Computed values

r2SCAN+rVV10 predicts that Sn3AgSe6 [R3] has an electrons per atom (filled shells, Ag 4d) of 9.8, a band centre from the Fermi level (filled shells, Ag 4d) of -3.77 eV, an electrons per atom (filled shells, Sn 5s) of 1.4, a band centre from the Fermi level (filled shells, Sn 5s) of -7.70 eV, an electrons per atom (filled shells, Sn 5p) of 2.0 and an electrons per atom (filled shells, Se 4p) of 4.5.